Computed values

one-shot HSE06 on r2SCAN+rVV10 orbitals and geometries run on a free-standing (100) film of 6 cation layers cut from monoclinic (P21/c) HfO2, with 4 H2O taken up on each face per 27 Å² cell (remark: this method missed its lab check; some molecules are loosely bound and turn easily; sensitive to the arrangement of H; the k-mesh can miss a band edge) finished: ionisation energy (from the bulk band edge, mean of both faces) = 8.48 eV
one-shot HSE06 on r2SCAN+rVV10 orbitals and geometries run on substrate-free ZrO2 film with a thickness of 6 cation layers, cut parallel to the (010) plane of the polar Pca21 crystal, polar c axis, coverage of 1 NH3 per 27 Å² on each face (remark: not checked against measurements; sensitive to the arrangement of H; the k-mesh can miss a band edge) finished: ionisation energy (mean of both faces) = 6.24 eV, electron affinity (mean of both faces) = 0.80 eV, theoretical band gap (counting any surface states) = 5.4 eV
HSE06 on r2SCAN+rVV10 geometries run on a free-standing (100) film of 6 cation layers cut from monoclinic (P21/c) Hf0.5Zr0.5O2, Hf and Zr in alternate planes, 2×1 cell, bare (remark: not checked against measurements; the k-mesh can miss a band edge) finished: ionisation energy (mean of both faces) = 8.25 eV, electron affinity (mean of both faces) = 3.20 eV, theoretical band gap (counting any surface states) = 5.0 eV
r2SCAN+rVV10 run on a free-standing (112) film of 6 cation layers cut from anatase (I41/amd) TiO2, with 1 HF taken up on each face per 29 Å² cell (remark: the same calculation in HSE06 missed its lab check; sensitive to the arrangement of H; the k-mesh can miss a band edge) finished: ionisation energy (from the bulk band edge, mean of both faces) = 8.29 eV